| Formula | Symmetry | Case | Theory | Remark | Result |
|---|---|---|---|---|---|
| the reaction SiH2I2* → SiH2I* + I* on Si-terminated IrSi(011) (axes b < a < c) precovered with 19.1 Ir per nm² | - | 1.57 nm² cell | harmonic transition-state theory on rev-vdW-DF2 | this method missed its lab check on clean surfaces' barriers; the surface itself rearranges; an adsorbed state may be short-lived; the saddle is mainly another motion than the bond's breaking | log₁₀(k_−1/s⁻¹), reverse step, per site with θ = 1 for each reacting adsorbate, T = 300 °C -6.8 |
| amorphous In-Ga-Zn oxide (In:Ga:Zn = 3:2:1) | - | O atom (bonded to 1 In, 1 Ga and 1 Zn; 3.42 Å from the defect) at interstitial H (charge -1; as H on metal; nearest metals Zn at 1.8 Å, In at 1.9 Å, Ga at 2.6 Å, Ga at 3.0 Å and In at 3.0 Å) | HSE06 on r²SCAN geometries | such values missed their lab check; a learned potential made the glass; usually not the lowest form at this charge | ¹⁷O NMR quadrupolar coupling parameter C_Q 5.52 MHz |
| beta-silicon nitride | - | technetium incorporated on the silicon sublattice, charge +1, spin 1, about Cs symmetry, nucleus: Si with 4 N at 1.72 to 1.73 Å, 3.0 Å from the atom with the most spin, mean of 2 alike | DD-PBE0 on HSE06 geometries | the isotropic part lacks core polarization | ²⁹Si isotropic hyperfine coupling constant -7.59 MHz; anisotropic ²⁹Si hyperfine constant b (A∥ = a + 2b) -1.11 MHz |
| single Cl-for-O substitution in an amorphous oxide with cation composition In:Ga:Zn = 1:1:2 | - | O site, host bond lengths O–In 2.04 Å, O–Zn 2.07 Å, O–Zn 2.10 Å, O–In 2.17 Å, Fermi energy at the conduction-band edge, μ referenced to ½Cl₂ and ½O₂ | r2SCAN | a learned potential made the glass; not checked against measurements; one site in one model; includes a lasting rearrangement of the glass | E_f (q = +1) 0.20 eV |
| clean (111) surface of copper | - | Cl atom (in a molecule with no bond to the surface; bonded to Si; one of 3 alike) of intact adsorbed Si(nPr)Cl3, surface coverage 1.14 nm⁻² | PBEsol ΔSCF on r²SCAN+rVV10 geometries | not checked against measurements; at best metastable, as a reacted form is lower | core-level Cl 2p3/2 binding-energy shift (relative to Cl bonded to Si in gaseous Si(nPr)Cl3, after adding the adsorbate-free surface's work function) -1.11 eV |
| amorphous oxide with a metal composition of In:Ga:Zn = 2:1:2 | - | In atom (with a share of the trapped electrons; neighbours O at 2.19, 2.22, 2.40 and 2.44 Å; nearest metal Zn at 2.94 Å; 1.94 Å from the defect) at an O vacancy with one H 2.2 Å away (charge -1; as H on metal; the missing O was bonded to 1 In and 3 Zn; the metals nearest to the vacant site are Zn at 1.5 Å, In at 1.9 Å, Zn at 2.4 Å, Zn at 2.5 Å and Zn at 3.7 Å) | r²SCAN ΔSCF | not checked against measurements; a learned potential made the glass; metals trap two of the electrons, and in HSE06 such forms are almost never as stable as charge +1; without the cell's charged background, about 0.2 eV higher per unit of positive charge | EB(In 3d) − ⟨EB(In 3d, defect-free film)⟩ -0.17 eV |
| GaAlAs₂ in the P-4m2 structure with 6.25% Te occupancy of the As sublattice (1.4×10²¹ cm⁻³) | - | atomically ordered alloy, neutral dopants on a regular lattice, r2SCAN cell of the dopant-free crystal, SOC off | TASK on r²SCAN geometries | not checked against measurements | theoretical intrinsic band gap of the host material 1.993 eV |
| bare diamond(100) with an (2×1) reconstruction of symmetric dimers | - | S atom (in C2H5S; bonded to C, and to C of the surface) of reacted EtSH (split into C2H5S (on C) and H (on C)), surface coverage 0.99 nm⁻² | HSE06 ΔSCF on r²SCAN+rVV10 geometries | its lab check passed, but had no case like this; other products may be lower | S 2p3/2 binding energy (referenced to the vacuum level of the adsorbate-free surface, calibrated to one measured line) 168.10 eV |
| gaseous InCl2(hmds) | - | name: (bis(trimethylsilyl)amido)dichloroindium | ωB97M-V without VV10//ωB97X-D3(BJ) | - | permanent electric dipole moment 3.39 D |
| CH2CCHNH2 adsorbed on Al/Cu-terminated θ-CuAl2(101) | - | - | RPBE//rev-vdW-DF2 | the same calculation in rev-vdW-DF2 missed its lab check | adsorption energy ΔE_ads (exothermic negative) -1.13 eV; formation energy w.r.t. CH₄(g) + NH₃(g) + H₂(g) 4.55 eV |
| monoclinic hafnium oxide | P2₁/c | tungsten incorporated on the hafnium sublattice next to barium incorporated on the hafnium sublattice, charge -1, spin 1/2, about C1 symmetry, nucleus: W with 6 O at 1.76 to 2.11 Å, part of the defect and with the most spin | r²SCAN on HSE06 geometries | - | spin-up minus spin-down electron count in the atom's Voronoi cell 0.748 electrons |
| zinc-blende GaAs | F-43m | Ga on As's site next to Ga on As's site, charge -1, spin 1/2, about C1 symmetry, nucleus: As with 4 Ga at 2.44 to 2.47 Å, 3.93 Å from the atom with the most spin | HSE06 | sensitive to the k-mesh; the isotropic part lacks core polarization; in a test radical the isotropic part was over 25% off the all-electron value | smallest-magnitude principal value of the ⁷⁵As hyperfine tensor 25.8 MHz; arsenic-75 hyperfine tensor eigenvalue with the middle absolute value 29.7 MHz; largest-magnitude principal value of the ⁷⁵As hyperfine tensor 110 MHz |
| a single Ru adatom at an A step (with a square microfacet), with Ge in every third site of its edge, of Ru(0001) | - | - | r²SCAN+rVV10 | this method missed its lab check on barriers; functionals disagree on its spin; the slab's magnetism may be an artefact; the added element's arrangement is assumed | EES (exchange), descent saddle relative to terrace saddle 0.231 eV |
| beta-gallium oxide | C2/m | hydrogen interstitial defect next to lithium incorporated on the gallium sublattice, charge 0, spin 1/2, on the Ga site with 4 O at a mean 1.84 Å, about C1 symmetry, nucleus: H with 1 O at 0.97 Å, part of the defect, 3.36 Å from the atom with the most spin | PBEsol on HSE06 geometries | - | A_iso(¹H) -0.51 MHz; axial component b of the ¹H hyperfine tensor (with A∥ = a + 2b) 1.29 MHz; spin-up minus spin-down electron count in the atom's Voronoi cell 0.000 electrons |
| monoclinic ZrO2 | P21/c | Ge on Zr's site next to Mg on Zr's site, in its lowest form at each charge | HSE06 | the pair may not be bound; its two charges lie on unlike sites or axes; not checked against measurements | ε(-2/-4) − E_VBM at ΔV/V = -1.5% (hydrostatic) 4.256 eV; ε(-2/-4) − E_VBM at ΔV/V = +1.5% (hydrostatic) 4.002 eV; defect level E(-2/-4) − Ev, (001) biaxial strain of -2% 4.541 eV; defect level E(-2/-4) − Ev, (001) biaxial strain of +2% 3.789 eV; thermodynamic transition level ε(-2/-4) relative to the valence band maximum, uniaxial stress along [100] giving -1% strain 4.196 eV; thermodynamic transition level ε(-2/-4) relative to the valence band maximum, uniaxial stress along [100] giving +1% strain 4.037 eV |
| A-type lanthanum oxide | - | cobalt incorporated on the lanthanum sublattice, charge 0, spin 2, about Cs symmetry, nucleus: La with 7 O at 2.36 to 2.73 Å, 3.96 Å from the atom with the most spin, mean of 2 alike | PBEsol on HSE06 geometries | - | spin-up minus spin-down electron count in the atom's Voronoi cell 0.010 electrons |